DFT results

Task: estimate the derived from the Boltzmann equation for a metal (on r²SCAN's electron-phonon coupling, with PBEsol's spin-orbit correction) result for NaCl-type indium(II) telluride.
Answer: phonon-limited resistivity–density product at 300 K 166.6 μΩ cm g/cm³